Within r2SCAN+rVV10//rev-vdW-DF2, the H-elimination step cyclo[C(O)CCHCH₂CCHCHCH₂]* → cyclo[C(O)CCHCHCCHCHCH₂]* + H* on an Rh(211) slab (remark: the same calculation in rev-vdW-DF2 missed its lab check; the slab's lower magnetic state isn't used) is found to have a reaction barrier measured from the adsorbed reactant of 0.60 eV. the decomposition of surface-bound MoF₅ to surface-bound MoF₄ and fluorine adatom on Mo(321) was studied in rev-vdW-DF2 (remark: this method missed its lab check; it probably has a faster way to split), where its reaction barrier measured from the adsorbed reactant equals 0.03 eV and its energy of the activated complex relative to the reactant in the gas phase equals -4.71 eV. Within rev-vdW-DF2, the surface reaction IrO(CH₂CHCHCH₂)_ads → IrO_ads + CH₂CHCHCH₂_ads over Ir(211) (remark: this method missed its lab check; the barrier may be far too high, as the path may not begin at the reactant's lowest pose) is found to have a reaction barrier measured from the adsorbed reactant of 0.50 eV. the H-elimination step cyclo[CH₂CH₂CH₂CH₂CH₂CH₂CHCH]* → cyclo[CH₂CH₂CH₂CHCH₂CH₂CHCH]* + H* on an Ru(0001) slab was studied in RPBE//rev-vdW-DF2, where its reaction barrier measured from the adsorbed reactant equals 1.44 eV and its energy of the activated complex relative to the reactant in the gas phase equals 1.13 eV. the splitting of branched (star) C4* into C* and CCC* on CoSi₂(111) terminated by Si atoms (star-C4: three bare carbon atoms around a fourth) was studied in optB88-vdW//rev-vdW-DF2 (remark: the same calculation in rev-vdW-DF2 missed its lab check; the surface itself rearranges), where its reaction barrier measured from the adsorbed reactant equals 1.21 eV. Within RPBE//rev-vdW-DF2, the reaction AlClF2* → AlClF* + F* on Al-terminated γ-TiAl(110) is found to have a reaction barrier measured from the adsorbed reactant of 0.64 eV and an energy of the activated complex relative to the reactant in the gas phase of -0.94 eV. the reaction C2H6* → 2 CH3* on N-terminated ε-TaN(10-11) was studied in r2SCAN+rVV10//rev-vdW-DF2 (remark: the same calculation in rev-vdW-DF2 missed its lab check), where its reaction barrier measured from the adsorbed reactant equals 1.83 eV and its energy of the activated complex relative to the reactant in the gas phase equals 1.14 eV. Within r2SCAN+rVV10//rev-vdW-DF2, the reaction (EtCp)* → cyclo[C(CHCH3)CHCHCHCH]* + H* on Si-terminated NiSi2(111) (remark: the same calculation in rev-vdW-DF2 missed its lab check) is found to have a reaction barrier measured from the adsorbed reactant of 0.72 eV.